DFT results

Formula	Space group	experiment	Theory	Formation energy [eV/atom]
Na3PO4	R3c	Na3PO4 (P-421c): formation enthalpy -460 kcal/mol (298 K)	r2SCAN meta-GGA	-2.3
As2SeS2	C2/c	-	r2SCAN+rVV10	-0.1
Ag9Si2O8(NO3)	P1	-	r2SCAN+rVV10	-1.0
CsAl(CN2)2	Pnma	-	r2SCAN+rVV10	-0.6
Li3Ti5Co3Ni2Ge5	C2	-	r2SCAN+rVV10	-0.6
CsZrTiNbO7	P-1	-	r2SCANh	-3.2
LaSbTe	P4/nmm	-	r2SCAN+rVV10	-1.5
Cs2ZnAlAs2Br	I-4m2	-	r2SCAN meta-GGA	-1.0
HfBi6Te2	P-3m1	-	r2SCAN+rVV10	-0.3
Zr3S4	Cmmm	-	r2SCAN meta-GGA	-1.8
Cu3Au3Ta2Te8	R3m	-	r2SCAN+rVV10	-0.2
PbYBiZrO6	P2/c	-	r2SCAN+rVV10	-2.7